The reaction Ru(tmm)(CO)3 → C7H5O3Ru* + H* (by C-H scission; Ru(tmm)(CO)3 = tricarbonyl(trimethylenemethane)ruthenium) at a full inhibitor layer of benzenethiol (bound by PhSH → C6H5* + S* + ½ H2; 1.9 per nm²) on clean Ru(0001) (1.57 nm² cell) was studied in r2SCAN+rVV10 (remark: not checked against measurements; the inhibitors move aside, over an unknown barrier), where its transition-state energy (relative to the separated reactants) equals 1.04 eV, its activation barrier (from the adsorbed state) equals 1.68 eV, its shift of the transition-state energy by the inhibitor (inhibited less uninhibited surface, each at its best site) equals 4.67 eV and its reaction energy (from the separated reactants to the adsorbed products) equals 0.67 eV.
Within rev-vdW-DF2//r2SCAN+rVV10, the reaction [C2F3O2]* + MoO2Cl2 → Cl* + [C2F3O2]MoO2Cl at a full inhibitor layer of CF3COOH (bound by CF3COOH + NH2* → C2O2F3* + NH3; 3.4 per nm²), less one molecule per cell, on a-Si<sub>3</sub>N<sub>4</sub> with 4.3 NH<sub>2</sub>/nm² and 4.3 NH/nm² (1.16 nm² cell) (remark: not checked against measurements; its edge-sharing tetrahedra may be unusually reactive; one patch of a glass that a learned potential made; the slab has a lower form) is found to have a transition-state energy (relative to the separated reactants) of 1.15 eV, an activation barrier (from the adsorbed state) of 1.92 eV, a reaction energy (from the separated reactants to the adsorbed products) of 0.24 eV and a reaction energy (from the separated reactants to the separated products) of 0.59 eV.
The reaction MoOCl4 → MoOCl3* + Cl* at a full inhibitor layer of acetylacetone (enol) (bound by Hacac → C5H7O2* + ½ H2; 3.4 per nm²), less one molecule per cell, on clean TiN(100) (1.78 nm² cell) was studied in r2SCAN+rVV10 (remark: not checked against measurements; from a constrained structure, not a true saddle; its electronic state is in doubt), where its transition-state energy (relative to the separated reactants) equals -3.37 eV and its shift of the transition-state energy by the inhibitor (inhibited less uninhibited surface, each at its best site) equals 2.09 eV.
Within r2SCAN+rVV10, the reaction WCl5 → WCl4* + Cl* at a full inhibitor layer of bis(dimethylamino)dimethylsilane (bound by SiMe2(NMe2)2 → SiC4H12N* + C2H6N*; 1.3 per nm²), less one molecule per cell, on clean W(110) (1.48 nm² cell) (remark: not checked against measurements; from a constrained structure, not a true saddle) is found to have a transition-state energy (relative to the separated reactants) of -6.44 eV.
The reaction O-[C3H9Si]* + Ru(EtCp)2 → O-Ru(EtCp)* + [C3H9Si]EtCp (Ru(EtCp)2 = bis(ethylcyclopentadienyl)ruthenium) at a full inhibitor layer of hexamethyldisilazane (bound by SiMe3(NHSiMe3) + H* → SiC3H9* + SiC3H11N; 2.8 per nm²) on amorphous SiO<sub>2</sub> with 4.1×10¹⁴ OH/cm² (1.45 nm² cell) was studied in optB88-vdW//r2SCAN+rVV10 (remark: not checked against measurements; from a constrained structure, not a true saddle; one patch of a glass that a learned potential made; the slab has a lower form), where its transition-state energy (relative to the separated reactants) equals 3.29 eV and its activation barrier (from the adsorbed state) equals 4.10 eV.
Within rev-vdW-DF2//r2SCAN+rVV10, the reaction [C6H6N]* + MoOCl4 → Cl* + [C6H6N]MoOCl3 at a full inhibitor layer of aniline (bound by aniline + OH* → C6H6N* + H2O; 4.5 per nm²) on amorphous Al<sub>2</sub>O<sub>3</sub> with 7.2×10¹⁴ OH/cm² (1.11 nm² cell) (remark: not checked against measurements; a higher saddle may lie on the way; from a constrained structure, not a true saddle; one patch of a glass that a learned potential made; the constraint may raise the top; the slab has a lower form) is found to have a transition-state energy (relative to the separated reactants) of 3.07 eV.
The reaction [C8H20NSi]* + Hf(NMe2)4 → NMe2* + [C8H20NSi]Hf(NMe2)3* (Hf(NMe2)4 = tetrakis(dimethylamido)hafnium) at a full inhibitor layer of butyl(dimethylamino)dimethylsilane (bound by SiMe2(nBu)(NMe2) → SiC8H20N* + ½ H2; 1.3 per nm²) on bare Cu(111) (1.48 nm² cell) was studied in r2SCAN+rVV10 (remark: not checked against measurements; from a constrained structure, not a true saddle), where its transition-state energy (relative to the separated reactants) equals 1.24 eV and its activation barrier (from the adsorbed state) equals 2.13 eV.
Within ωB97M-V//r2SCAN+rVV10, the reaction O-H* + HfCp2Me2 → O-Hf(C5H5)Me2* + CpH (HfCp2Me2 = bis(cyclopentadienyl)dimethylhafnium) at a full inhibitor layer of bis(dimethylamino)dimethylsilane (bound by SiMe2(NMe2)2 + H* → SiC4H12N* + C2H7N; 1.7 per nm²), less one molecule per cell, on amorphous HfO<sub>2</sub> with 6.7×10¹⁴ OH/cm² (1.19 nm² cell) (remark: not checked against measurements; from a constrained structure, not a true saddle; one patch of a glass that a learned potential made) is found to have a transition-state energy (relative to the separated reactants) of 0.92 eV, an activation barrier (from the adsorbed state) of 2.22 eV and a shift of the transition-state energy by the inhibitor (inhibited less uninhibited surface, each at its best site) of 0.87 eV.